PBE run on AlCu2GaO4 (P-3m1) finished: C33 = 486.1 GPa, C44 = 33.84 GPa
LDA run on O6Sr2TiZr (P4/mmm) finished: E_form = -3.60 eV atom⁻¹